Formula; Symmetry; Functional; Remark; Magnetic moment [Bohr magnetons per atom]
ThMgPb intermetallic; I4/mmm; DFT-r2SCAN; -; 0.00
AlGa2AsSe3; Cm; DFT-r2SCAN; -; 0.00
Ca8In3 intermetallic; P-1; DFT-r2SCAN; the magnetic order is undecided; 0.06
Mo3Co3C; Fd-3m; DFT-r2SCAN; -; 0.83